First-principles data

Crystal & Symmetry & Functional & Remark & Formation energy [eV per atom] \\
\hline
Ca3GeO5 & P-43m & PBEsol & - & -2.6 \\
KCoS2 & R3m & r2SCAN+rVV10 & - & -0.9 \\
CdGeN$_2$ & I$\bar{4}$2d, #122 & TPSS & doubtful: it includes the strain energy of another functional's geometry & 0.1 \\
Sr$_2$LuBiO$_6$ & C2/m, #12 & AM05 & - & -2.5 \\
Hg4STeSe2 & Cm, no. 8 & PET-OMat-S+D3(BJ) (machine-learned potential) & - & -0.1 \\
Nb4CoIr3 & I4/mmm & PBEsol & - & -0.4 \\
Zn7Se6Te & Imm2 & PBEsol+D3(BJ) & doubtful: it includes the strain energy of another functional's geometry & -0.4 \\
ScInO$_3$ & Pmn2$_1$, #31 & MACE-MPA-0 (machine-learned potential) & - & -2.5 \\
VIrNi & P6$_3$/mmc, #194 & mBEEF & - & -0.4 \\
Rh$_4$As$_4$Se$_3$S & Cm, #8 & MACE-MPA-0 (machine-learned potential) & - & -0.6 \\
CsInSe & Cmcm, #63 & HSE06 & - & -0.9 \\
PbCu$_2$SiSe$_2$Te$_2$ & C2, #5 & r2SCAN+rVV10 & - & -0.2 \\
Pb2SSe & I41/amd & optB88-vdW & - & -0.7 \\
Mg$_2$SiSe$_4$ & I$\bar{4}$2m, #121 & r²SCAN & - & -1.0 \\
Ba2CdBi2 & Cmc21 & vdW-DF-cx & doubtful: it includes the strain energy of another functional's geometry & -0.8 \\
Mg2BeHgZn2Te6 & C2 & HSE06 & doubtful: it includes the strain energy of another functional's geometry & -0.7 \\